Computed values

Calculations on Fe3N (C222_1) with DFT-r2SCAN yield a spin polarisation of the current of 0.0 %, a lowest plasma frequency of any direction of 2.22 eV, a highest plasma frequency of any direction of 2.61 eV, a resistivity times mean free path of 20.8 10⁻¹⁶ Ω m², a resistivity times mean free path, along the best axis of 17.7 10⁻¹⁶ Ω m² and a resistivity times mean free path, along the worst axis of 24.3 10⁻¹⁶ Ω m².
Calculations on MnPdAs (P-62m) with DFT-r2SCAN yield a spin polarisation of the current of 76 %, a lowest plasma frequency of any direction of 3.00 eV, a highest plasma frequency of any direction of 4.02 eV, a resistivity times mean free path of 23.5 10⁻¹⁶ Ω m², a resistivity times mean free path, along the best axis of 16.6 10⁻¹⁶ Ω m² and a resistivity times mean free path, along the worst axis of 29.7 10⁻¹⁶ Ω m².
With DFT-r2SCAN, we obtain for ScMn2B4 (Immm) a spin polarisation of the current of 0.0 %, a lowest plasma frequency of any direction of 1.73 eV, a highest plasma frequency of any direction of 3.88 eV, a resistivity times mean free path of 20.0 10⁻¹⁶ Ω m², a resistivity times mean free path, along the best axis of 11.3 10⁻¹⁶ Ω m² and a resistivity times mean free path, along the worst axis of 55.4 10⁻¹⁶ Ω m².
With DFT-r2SCAN, we obtain for Fe2N (P-3m1) a spin polarisation of the current of 0.0 %, a lowest plasma frequency of any direction of 0.98 eV, a highest plasma frequency of any direction of 2.32 eV, a resistivity times mean free path of 28.4 10⁻¹⁶ Ω m², a resistivity times mean free path, along the best axis of 20.6 10⁻¹⁶ Ω m² and a resistivity times mean free path, along the worst axis of 114.7 10⁻¹⁶ Ω m².
With DFT-r2SCAN, we obtain for L12 MnPt3 a spin polarisation of the current of 26 %, a lowest plasma frequency of any direction of 6.19 eV, a highest plasma frequency of any direction of 6.19 eV, a resistivity times mean free path of 7.9 10⁻¹⁶ Ω m², a resistivity times mean free path, along the best axis of 7.9 10⁻¹⁶ Ω m² and a resistivity times mean free path, along the worst axis of 7.9 10⁻¹⁶ Ω m².
Calculations on V3Fe5H (P4/mmm) with DFT-r2SCAN yield a spin polarisation of the current of -3 %, a lowest plasma frequency of any direction of 2.31 eV, a highest plasma frequency of any direction of 4.09 eV, a resistivity times mean free path of 13.0 10⁻¹⁶ Ω m², a resistivity times mean free path, along the best axis of 10.1 10⁻¹⁶ Ω m² and a resistivity times mean free path, along the worst axis of 30.6 10⁻¹⁶ Ω m².
Calculations on TiFeCo2 (Fm-3m) with DFT-r2SCAN yield a spin polarisation of the current of 65 %, a lowest plasma frequency of any direction of 4.52 eV, a highest plasma frequency of any direction of 4.52 eV, a resistivity times mean free path of 11.4 10⁻¹⁶ Ω m², a resistivity times mean free path, along the best axis of 11.4 10⁻¹⁶ Ω m² and a resistivity times mean free path, along the worst axis of 11.4 10⁻¹⁶ Ω m².
Calculations on RbMnSe2 (I-4m2) with DFT-r2SCAN yield a spin polarisation of the current of 100 %, a lowest plasma frequency of any direction of 1.30 eV, a highest plasma frequency of any direction of 2.63 eV, a resistivity times mean free path of 35.6 10⁻¹⁶ Ω m², a resistivity times mean free path, along the best axis of 26.7 10⁻¹⁶ Ω m² and a resistivity times mean free path, along the worst axis of 105.5 10⁻¹⁶ Ω m².
With DFT-r2SCAN, we obtain for Ti2Mn3NiC (P4/mmm) a spin polarisation of the current of -33 %, a lowest plasma frequency of any direction of 2.12 eV, a highest plasma frequency of any direction of 3.73 eV, a resistivity times mean free path of 14.3 10⁻¹⁶ Ω m², a resistivity times mean free path, along the best axis of 10.9 10⁻¹⁶ Ω m² and a resistivity times mean free path, along the worst axis of 38.7 10⁻¹⁶ Ω m².
With DFT-r2SCAN, we obtain for TiCo2Ir (P4/mmm) a spin polarisation of the current of -56 %, a lowest plasma frequency of any direction of 4.05 eV, a highest plasma frequency of any direction of 5.11 eV, a resistivity times mean free path of 10.8 10⁻¹⁶ Ω m², a resistivity times mean free path, along the best axis of 7.4 10⁻¹⁶ Ω m² and a resistivity times mean free path, along the worst axis of 14.1 10⁻¹⁶ Ω m².
Calculations on Fe2CuGe (F-43m) with DFT-r2SCAN yield a spin polarisation of the current of 0.0 %, a lowest plasma frequency of any direction of 2.95 eV, a highest plasma frequency of any direction of 2.95 eV, a resistivity times mean free path of 18.2 10⁻¹⁶ Ω m², a resistivity times mean free path, along the best axis of 18.2 10⁻¹⁶ Ω m² and a resistivity times mean free path, along the worst axis of 18.2 10⁻¹⁶ Ω m².
With DFT-r2SCAN, we obtain for VPt3 (Pm-3m) a spin polarisation of the current of 47 %, a lowest plasma frequency of any direction of 4.63 eV, a highest plasma frequency of any direction of 4.63 eV, a resistivity times mean free path of 9.4 10⁻¹⁶ Ω m², a resistivity times mean free path, along the best axis of 9.4 10⁻¹⁶ Ω m² and a resistivity times mean free path, along the worst axis of 9.4 10⁻¹⁶ Ω m².
Calculations on LiMnTe2 (P3m1) with DFT-r2SCAN yield a spin polarisation of the current of 85 %, a lowest plasma frequency of any direction of 0.88 eV, a highest plasma frequency of any direction of 3.27 eV, a resistivity times mean free path of 30.7 10⁻¹⁶ Ω m², a resistivity times mean free path, along the best axis of 21.4 10⁻¹⁶ Ω m² and a resistivity times mean free path, along the worst axis of 255.7 10⁻¹⁶ Ω m².
With DFT-r2SCAN, we obtain for TaMn2B4 (Immm) a spin polarisation of the current of -13 %, a lowest plasma frequency of any direction of 3.78 eV, a highest plasma frequency of any direction of 4.35 eV, a resistivity times mean free path of 15.7 10⁻¹⁶ Ω m², a resistivity times mean free path, along the best axis of 12.8 10⁻¹⁶ Ω m² and a resistivity times mean free path, along the worst axis of 17.9 10⁻¹⁶ Ω m².
With DFT-r2SCAN, we obtain for TiFeSn (F-43m) a spin polarisation of the current of 1 %, a lowest plasma frequency of any direction of 3.34 eV, a highest plasma frequency of any direction of 3.34 eV, a resistivity times mean free path of 19.1 10⁻¹⁶ Ω m², a resistivity times mean free path, along the best axis of 19.1 10⁻¹⁶ Ω m² and a resistivity times mean free path, along the worst axis of 19.1 10⁻¹⁶ Ω m².
With DFT-r2SCAN, we obtain for FePd3H (Pm-3m) a spin polarisation of the current of 0.0 %, a lowest plasma frequency of any direction of 2.65 eV, a highest plasma frequency of any direction of 2.65 eV, a resistivity times mean free path of 27.8 10⁻¹⁶ Ω m², a resistivity times mean free path, along the best axis of 27.8 10⁻¹⁶ Ω m² and a resistivity times mean free path, along the worst axis of 27.8 10⁻¹⁶ Ω m².